Computed values

A15 Cr3Ga in Pm-3n, No. 223; SCAN; unit-cell edge length a 4.825 angstrom [experiment: a = 4.64 Å (Cr3Si type)]
triclinic K2Au2SnS4 in P-1, No. 2; DFT (r2SCAN); unit-cell edge length a 7.362 angstrom; length of lattice vector b 8.264 angstrom; c-axis lattice parameter 9.195 angstrom; α 72.18 °; beta 82.56 °; lattice angle γ 68.74 °